1. low-density amorphous InGaZnO4 (5.24 g/cm³), 11 O atoms (those within 4 Å of the defect) at an O vacancy (charge +2; the missing O was bonded to 1 In and 2 Ga; nearest metals Ga at 1.9 Å, Ga at 2.2 Å, In at 2.7 Å, Ga at 3.2 Å and Zn at 3.5 Å): r2SCAN (remark: not checked against measurements; a learned potential made the glass; without the cell's charged background, about 0.2 eV higher per unit of positive charge) mean O 1s binding energy shift in the initial-state approximation, relative to the same atoms without the defect 0.21 eV
2. amorphous indium gallium zinc oxide with an atomic ratio of In:Ga:Zn = 3:1:2, 10 O atoms (those within 4 Å of the defect) at interstitial H (charge -1; as H on metal; nearest metals In at 1.7 Å, In at 3.1 Å, In at 3.3 Å, Ga at 3.6 Å and Zn at 3.7 Å): r2SCAN (remark: not checked against measurements; a learned potential made the glass; usually not the lowest form at this charge; without the cell's charged background, about 0.2 eV higher per unit of positive charge) mean O 1s binding energy shift in the initial-state approximation, relative to the same atoms without the defect -0.13 eV
3. Al0.25Ga0.75N capped with SiO2 on its polar surfaces, model's 2 O atoms bonded to one Al and one Si in the amorphous SiO2 in a stack: PBEsol on HSE06 geometries (remark: atoms' shifts narrowly missed their lab check; one small model of the interface) average initial-state oxygen 1s core-level binding energy shift with respect to the mean line position within the amorphous SiO2 -0.59 eV, minimum O 1s binding-energy shift in the initial-state approximation, referenced to the mean line inside the amorphous SiO2 layer -0.74 eV, highest initial-state contribution to the oxygen 1s binding-energy shift relative to the mean line inside the a-SiO2 -0.44 eV
4. amorphous In-Ga-Zn oxide (In:Ga:Zn = 3:1:1), 10 non-hydroxyl O atoms (those within 4 Å of the defect) at interstitial H (charge -1; as a hydroxyl; nearest metals In at 2.6 Å, In at 2.6 Å, In at 3.2 Å, Ga at 3.3 Å and Zn at 3.7 Å): r2SCAN (remark: not checked against measurements; a learned potential made the glass; metals trap two of the electrons, and in HSE06 such forms are almost never as stable as charge +1; without the cell's charged background, about 0.2 eV higher per unit of positive charge) mean O 1s binding energy shift in the initial-state approximation, relative to the same atoms without the defect -0.17 eV
5. amorphous ternary oxide containing indium and zinc in a mole ratio of 1 to 3, 12 O atoms (those within 4 Å of the defect) at an O vacancy (charge +2; the missing O was bonded to 2 In and 2 Zn; nearest metals In at 1.6 Å, Zn at 2.8 Å, In at 2.8 Å, Zn at 3.2 Å and Zn at 3.2 Å): r2SCAN (remark: not checked against measurements; a learned potential made the glass; includes a lasting rearrangement of the glass; without the cell's charged background, about 0.2 eV higher per unit of positive charge) mean O 1s binding energy shift in the initial-state approximation, relative to the same atoms without the defect 0.21 eV
6. amorphous Ga2O3, 12 non-hydroxyl O atoms (those within 4 Å of the defect) at interstitial H (charge +1; as a hydroxyl; nearest metals Ga at 2.3 Å, Ga at 2.6 Å, Ga at 2.7 Å, Ga at 2.8 Å and Ga at 2.9 Å): r2SCAN (remark: not checked against measurements; a learned potential made the glass; includes a lasting rearrangement of the glass; without the cell's charged background, about 0.2 eV higher per unit of positive charge) mean O 1s binding energy shift in the initial-state approximation, relative to the same atoms without the defect 0.12 eV
7. amorphous ternary oxide containing indium and zinc in a mole ratio of 5 to 1, 102 O atoms, undefected host, quenched structure no. 2: r2SCAN (remark: not checked against measurements; a learned potential made the glass) initial-state contribution to the oxygen 1s binding-energy shift, averaged over the 4 sites bonded to 2 indium and 1 zinc atoms and referenced to the average of all oxygen sites -0.45 eV, initial-state contribution to the oxygen 1s binding-energy shift, averaged over the 4 sites bonded to 2 indium and 2 zinc atoms and referenced to the average of all oxygen sites 0.28 eV, mean O 1s core-level binding-energy shift in the initial-state approximation for the 23 sites bonded to 3 In, with respect to the mean of all O sites -0.20 eV, initial-state contribution to the oxygen 1s binding-energy shift, averaged over the 30 sites bonded to 3 indium and 1 zinc atoms and referenced to the average of all oxygen sites 0.05 eV, mean O 1s core-level binding-energy shift in the initial-state approximation for the 36 sites bonded to 4 In, with respect to the mean of all O sites 0.16 eV, initial-state contribution to the oxygen 1s binding-energy shift, averaged over the 3 sites bonded to 1 indium and 2 zinc atoms and referenced to the average of all oxygen sites -0.47 eV
8. amorphous In-Ga-Zn oxide (In:Ga:Zn = 1:3:6), 13 non-hydroxyl O atoms (those within 4 Å of the defect) at interstitial H (charge -1; as a hydroxyl; nearest metals Zn at 2.4 Å, Ga at 2.4 Å, Zn at 2.6 Å, Ga at 2.9 Å and Zn at 3.2 Å): r2SCAN (remark: not checked against measurements; a learned potential made the glass; it may ionize in a larger cell; metals trap two of the electrons, and in HSE06 such forms are almost never as stable as charge +1; without the cell's charged background, about 0.2 eV higher per unit of positive charge) mean O 1s binding energy shift in the initial-state approximation, relative to the same atoms without the defect -0.33 eV
9. amorphous indium gallium zinc oxide with an atomic ratio of In:Ga:Zn = 4:2:3, 14 O atoms (those within 4 Å of the defect) at an O vacancy holding one H (charge +1; as H on metal; the missing O was bonded to 2 In and 2 Ga; nearest metals Ga at 1.8 Å, Ga at 2.1 Å, In at 2.5 Å, In at 2.5 Å and Zn at 3.2 Å): r2SCAN (remark: not checked against measurements; a learned potential made the glass; without the cell's charged background, about 0.2 eV higher per unit of positive charge) mean O 1s binding energy shift in the initial-state approximation, relative to the same atoms without the defect 0.18 eV
10. amorphous In2O3, 10 O atoms (those within 4 Å of the defect) at interstitial H (charge -1; as H on metal; nearest metals In at 1.8 Å, In at 2.3 Å, In at 2.5 Å, In at 2.5 Å and In at 3.2 Å): r2SCAN (remark: not checked against measurements; a learned potential made the glass; usually not the lowest form at this charge; without the cell's charged background, about 0.2 eV higher per unit of positive charge) mean O 1s binding energy shift in the initial-state approximation, relative to the same atoms without the defect 0.01 eV
11. amorphous indium gallium zinc oxide with an atomic ratio of In:Ga:Zn = 2:2:1, 10 non-hydroxyl O atoms (those within 4 Å of the defect) at interstitial H (charge +1; as a hydroxyl; nearest metals Zn at 2.4 Å, In at 2.6 Å, In at 2.7 Å, Zn at 2.8 Å and Ga at 2.9 Å): r2SCAN (remark: not checked against measurements; a learned potential made the glass; without the cell's charged background, about 0.2 eV higher per unit of positive charge) mean O 1s binding energy shift in the initial-state approximation, relative to the same atoms without the defect 0.02 eV
12. amorphous indium gallium zinc oxide with an atomic ratio of In:Ga:Zn = 2:1:2, 13 O atoms (those within 4 Å of the defect) at an O vacancy holding one H (charge +1; as H on metal; the missing O was bonded to 2 In and 2 Zn; nearest metals Zn at 1.8 Å, Zn at 1.9 Å, In at 2.2 Å, In at 2.6 Å and Ga at 3.4 Å): r2SCAN (remark: not checked against measurements; a learned potential made the glass; without the cell's charged background, about 0.2 eV higher per unit of positive charge) mean O 1s binding energy shift in the initial-state approximation, relative to the same atoms without the defect 0.09 eV
13. amorphous ternary oxide containing indium and gallium in a mole ratio of 2 to 1, 12 O atoms (those within 4 Å of the defect) at an O vacancy (charge +2; the missing O was bonded to 1 In and 2 Ga; nearest metals Ga at 2.3 Å, Ga at 2.4 Å, In at 2.4 Å, Ga at 3.1 Å and Ga at 3.1 Å): r2SCAN (remark: not checked against measurements; a learned potential made the glass; the structure isn't a minimum in HSE06; includes a lasting rearrangement of the glass; without the cell's charged background, about 0.2 eV higher per unit of positive charge) mean O 1s binding energy shift in the initial-state approximation, relative to the same atoms without the defect 0.24 eV
14. amorphous Al2O3 film on amorphous InGa3Zn2O8, model's 2 O atoms bonded to two Zn and one In in the amorphous InGa3Zn2O8 in a stack: PBEsol on HSE06 geometries (remark: atoms' shifts narrowly missed their lab check; one small model of the interface) average initial-state oxygen 1s core-level binding energy shift with respect to the mean line position within the amorphous InGa3Zn2O8 -0.64 eV, minimum O 1s binding-energy shift in the initial-state approximation, referenced to the mean line inside the amorphous InGa3Zn2O8 layer -0.88 eV, highest initial-state contribution to the oxygen 1s binding-energy shift relative to the mean line inside the a-InGa3Zn2O8 -0.41 eV
15. amorphous ZrO2 film on amorphous Al2O3, model's 14 O atoms bonded to two Zr and one Al in the amorphous ZrO2 in a stack: PBEsol on HSE06 geometries (remark: atoms' shifts narrowly missed their lab check; one small model of the interface) average initial-state oxygen 1s core-level binding energy shift with respect to the mean line position within the amorphous ZrO2 -0.15 eV, minimum O 1s binding-energy shift in the initial-state approximation, referenced to the mean line inside the amorphous ZrO2 layer -0.50 eV, highest initial-state contribution to the oxygen 1s binding-energy shift relative to the mean line inside the a-ZrO2 0.01 eV
16. amorphous HfO2 film on amorphous Al2O3, model's 17 O atoms bonded to four Hf in the amorphous HfO2 in a stack: PBEsol on HSE06 geometries (remark: atoms' shifts narrowly missed their lab check; one small model of the interface) average initial-state oxygen 1s core-level binding energy shift with respect to the mean line position within the amorphous HfO2 0.22 eV, minimum O 1s binding-energy shift in the initial-state approximation, referenced to the mean line inside the amorphous HfO2 layer -0.46 eV, highest initial-state contribution to the oxygen 1s binding-energy shift relative to the mean line inside the a-HfO2 0.62 eV
17. amorphous In-Ga-Zn oxide (In:Ga:Zn = 2:1:1), 12 O atoms (those within 4 Å of the defect) at interstitial H (charge -1; as H on metal; nearest metals In at 1.7 Å, In at 2.1 Å, Zn at 2.5 Å, In at 3.2 Å and In at 3.4 Å): r2SCAN (remark: not checked against measurements; a learned potential made the glass; usually not the lowest form at this charge; includes a lasting rearrangement of the glass; without the cell's charged background, about 0.2 eV higher per unit of positive charge) mean O 1s binding energy shift in the initial-state approximation, relative to the same atoms without the defect -0.04 eV
18. amorphous ternary oxide containing indium and gallium in a mole ratio of 1 to 2, 21 non-hydroxyl O atoms (those within 4 Å of the defect) at an O vacancy holding two H (charge +2; as one H on metal and a hydroxyl; the missing O was bonded to 1 In and 2 Ga; nearest metals Ga at 1.8 Å, In at 2.1 Å, Ga at 2.2 Å, In at 3.3 Å and Ga at 3.6 Å): r2SCAN (remark: not checked against measurements; a learned potential made the glass; the structure isn't a minimum in HSE06; without the cell's charged background, about 0.2 eV higher per unit of positive charge) mean O 1s binding energy shift in the initial-state approximation, relative to the same atoms without the defect 0.13 eV
19. amorphous HfO2 film on amorphous SiO2, model's 56 O atoms bonded to two Si in the amorphous SiO2 in a stack: PBEsol on HSE06 geometries (remark: atoms' shifts narrowly missed their lab check; one small model of the interface; includes this model's interface dipole) average initial-state oxygen 1s core-level binding energy shift with respect to the mean line position within the amorphous HfO2 0.09 eV, minimum O 1s binding-energy shift in the initial-state approximation, referenced to the mean line inside the amorphous HfO2 layer -0.28 eV, highest initial-state contribution to the oxygen 1s binding-energy shift relative to the mean line inside the a-HfO2 0.58 eV
20. amorphous ternary oxide containing indium and zinc in a mole ratio of 1 to 1, 10 O atoms (those within 4 Å of the defect) at interstitial H (charge -1; as H on metal; nearest metals Zn at 1.7 Å, In at 1.9 Å, Zn at 2.5 Å, Zn at 3.2 Å and In at 3.3 Å): r2SCAN (remark: not checked against measurements; a learned potential made the glass; usually not the lowest form at this charge; without the cell's charged background, about 0.2 eV higher per unit of positive charge) mean O 1s binding energy shift in the initial-state approximation, relative to the same atoms without the defect -0.10 eV
21. amorphous HfO2 film on amorphous In3GaZn2O8, model's 3 O atoms bonded to two Hf in the amorphous HfO2 in a stack: PBEsol on HSE06 geometries (remark: atoms' shifts narrowly missed their lab check; one small model of the interface; includes this model's interface dipole) average initial-state oxygen 1s core-level binding energy shift with respect to the mean line position within the amorphous In3GaZn2O8 -0.91 eV, minimum O 1s binding-energy shift in the initial-state approximation, referenced to the mean line inside the amorphous In3GaZn2O8 layer -1.06 eV, highest initial-state contribution to the oxygen 1s binding-energy shift relative to the mean line inside the a-In3GaZn2O8 -0.68 eV
22. amorphous In-Ga-Zn oxide (In:Ga:Zn = 1:2:1), 13 non-hydroxyl O atoms (those within 4 Å of the defect) at interstitial H (charge +1; as a hydroxyl; nearest metals Ga at 2.5 Å, Ga at 2.5 Å, In at 2.6 Å, Ga at 2.9 Å and Ga at 3.3 Å): r2SCAN (remark: not checked against measurements; a learned potential made the glass; without the cell's charged background, about 0.2 eV higher per unit of positive charge) mean O 1s binding energy shift in the initial-state approximation, relative to the same atoms without the defect 0.11 eV
23. amorphous ternary oxide containing indium and gallium in a mole ratio of 3 to 1, 12 non-hydroxyl O atoms (those within 4 Å of the defect) at interstitial H (charge -1; as a hydroxyl; nearest metals In at 2.5 Å, In at 2.7 Å, In at 2.7 Å, In at 2.7 Å and In at 2.8 Å): r2SCAN (remark: not checked against measurements; a learned potential made the glass; it may ionize in a larger cell; metals trap two of the electrons, and in HSE06 such forms are almost never as stable as charge +1; without the cell's charged background, about 0.2 eV higher per unit of positive charge) mean O 1s binding energy shift in the initial-state approximation, relative to the same atoms without the defect -0.05 eV
24. amorphous indium gallium zinc oxide with an atomic ratio of In:Ga:Zn = 1:1:4, 11 non-hydroxyl O atoms (those within 4 Å of the defect) at interstitial H (charge -1; as a hydroxyl; nearest metals Ga at 2.5 Å, Zn at 2.6 Å, Zn at 2.6 Å, In at 2.6 Å and Zn at 2.7 Å): r2SCAN (remark: not checked against measurements; a learned potential made the glass; it may ionize in a larger cell; metals trap two of the electrons, and in HSE06 such forms are almost never as stable as charge +1; without the cell's charged background, about 0.2 eV higher per unit of positive charge) mean O 1s binding energy shift in the initial-state approximation, relative to the same atoms without the defect -0.03 eV
25. amorphous indium gallium zinc oxide with an atomic ratio of In:Ga:Zn = 3:2:1, 15 O atoms (those within 4 Å of the defect) at an O vacancy holding two H (charge 0; as two H on metals; the missing O was bonded to 2 In and 1 Zn; nearest metals In at 2.0 Å, Zn at 2.3 Å, In at 2.4 Å, Ga at 2.8 Å and Ga at 3.4 Å): r2SCAN (remark: not checked against measurements; a learned potential made the glass) mean O 1s binding energy shift in the initial-state approximation, relative to the same atoms without the defect 0.14 eV
26. nitrided SiO2 on the (0001) and (000-1) faces of 4H-SiC, model's 3 O atoms bonded to one C and one Si in the amorphous SiO2 in a stack: PBEsol on HSE06 geometries (remark: atoms' shifts narrowly missed their lab check; one small model of the interface) average initial-state oxygen 1s core-level binding energy shift with respect to the mean line position within the amorphous SiO2 0.60 eV, minimum O 1s binding-energy shift in the initial-state approximation, referenced to the mean line inside the amorphous SiO2 layer 0.49 eV, highest initial-state contribution to the oxygen 1s binding-energy shift relative to the mean line inside the a-SiO2 0.74 eV
27. amorphous In-Ga-Zn oxide (In:Ga:Zn = 2:3:1), 9 non-hydroxyl O atoms (those within 4 Å of the defect) at interstitial H (charge -1; as a hydroxyl; nearest metals Ga at 2.4 Å, In at 2.6 Å, Ga at 2.6 Å, In at 3.0 Å and Zn at 3.1 Å): r2SCAN (remark: not checked against measurements; a learned potential made the glass; metals trap two of the electrons, and in HSE06 such forms are almost never as stable as charge +1; without the cell's charged background, about 0.2 eV higher per unit of positive charge) mean O 1s binding energy shift in the initial-state approximation, relative to the same atoms without the defect -0.28 eV
28. amorphous ternary oxide containing indium and gallium in a mole ratio of 1 to 1, 11 O atoms (those within 4 Å of the defect) at an O vacancy (charge 0; the missing O was bonded to 1 In and 3 Ga; nearest metals In at 1.5 Å, Ga at 1.6 Å, Ga at 2.7 Å, Ga at 2.7 Å and Ga at 3.1 Å): r2SCAN (remark: not checked against measurements; a learned potential made the glass; includes a lasting rearrangement of the glass) mean O 1s binding energy shift in the initial-state approximation, relative to the same atoms without the defect 0.03 eV
29. Al2SiO5 on (0001) GaN, model's 2 O atoms bonded to one Al, one Ga and one Si in the amorphous Al2SiO5 in a stack: PBEsol on HSE06 geometries (remark: atoms' shifts narrowly missed their lab check; one small model of the interface) average initial-state oxygen 1s core-level binding energy shift with respect to the mean line position within the amorphous Al2SiO5 0.34 eV, minimum O 1s binding-energy shift in the initial-state approximation, referenced to the mean line inside the amorphous Al2SiO5 layer 0.10 eV, highest initial-state contribution to the oxygen 1s binding-energy shift relative to the mean line inside the a-Al2SiO5 0.57 eV
30. amorphous SiO2 between Ru(0001) electrodes with 1.1 more O per nm², model's 3 O atoms bonded to two Si and one Ru in the amorphous SiO2 in a stack: PBEsol on r²SCAN geometries (remark: atoms' shifts narrowly missed their lab check; one small model of the interface; the shift's zero is unsure by a few tenths of an eV) mean O 1s binding energy shift in the initial-state approximation, relative to the average binding energy in amorphous SiO2 at 3–5.5 Å from the metal 0.78 eV, minimum initial-state ΔE_B(O 1s) relative to the mean E_B at 3–5.5 Å from the metal in amorphous SiO2 0.68 eV, max. initial-state O 1s BE shift vs. the mean BE in a-SiO2, 3–5.5 Å from the metal 0.88 eV
31. amorphous ternary oxide containing gallium and zinc in a mole ratio of 1 to 1, 11 O atoms (those within 4 Å of the defect) at an O vacancy (charge +2; the missing O was bonded to 2 Ga and 2 Zn; nearest metals Ga at 2.5 Å, Zn at 2.6 Å, Zn at 3.0 Å, Ga at 3.1 Å and Zn at 3.1 Å): r2SCAN (remark: not checked against measurements; a learned potential made the glass; without the cell's charged background, about 0.2 eV higher per unit of positive charge) mean O 1s binding energy shift in the initial-state approximation, relative to the same atoms without the defect 0.29 eV
32. amorphous indium gallium zinc oxide with an atomic ratio of In:Ga:Zn = 4:1:1, 102 O atoms, undefected host, quenched structure no. 3: r2SCAN (remark: not checked against measurements; a learned potential made the glass) initial-state contribution to the oxygen 1s binding-energy shift, averaged over the 16 sites bonded to 2 indium and 1 gallium atoms and referenced to the average of all oxygen sites -0.08 eV, initial-state contribution to the oxygen 1s binding-energy shift, averaged over the 4 sites bonded to 2 indium and 2 gallium atoms and referenced to the average of all oxygen sites 0.24 eV, mean deviation of the initial-state 1s binding energy from the all-oxygen average for the 7 oxygen atoms bonded to 2 In, 1 Ga and 1 Zn 0.28 eV, initial-state contribution to the oxygen 1s binding-energy shift, averaged over the 3 sites bonded to 2 indium and 2 zinc atoms and referenced to the average of all oxygen sites -0.04 eV, mean O 1s core-level binding-energy shift in the initial-state approximation for the 12 sites bonded to 3 In, with respect to the mean of all O sites -0.36 eV, initial-state contribution to the oxygen 1s binding-energy shift, averaged over the 14 sites bonded to 3 indium and 1 gallium atoms and referenced to the average of all oxygen sites 0.01 eV